transition-state theory with Eckart tunneling on ωB97M-V//ωB97X-D3(BJ) run on the gas-phase ligand exchange Si(CH3)4 + SiH2Cl2 → SiCl(CH3)3 + SiH2ClCH3 (remark: not checked against measurements) finished: common logarithm of the limiting high-pressure reaction probability per collision at 100 °C = -36.6, common logarithm of the limiting high-pressure reaction probability per collision at 200 °C = -30.0, common logarithm of the limiting high-pressure reaction probability per collision at 300 °C = -25.8, common logarithm of the limiting high-pressure reaction probability per collision at 400 °C = -22.7
HISS run on wurtzite GaN (No. 186), Nb_Ga defect, total magnetization (μB): 1 for q = +1, 2 for q = 0 (remark: such values missed their lab check) finished: luminescence band width at 0 K for capture of a hole by the defect with charge 0 = 0.49 eV